Simulation summary

At the CCSD(T)//ωB97X-D3(BJ) level, gaseous Al(EtCp)Me2 (name: (ethylcyclopentadienyl)dimethylaluminium) (remark: not checked against measurements) shows a vertical ionization energy of 8.01 eV and an adiabatic ionization energy of 7.70 eV.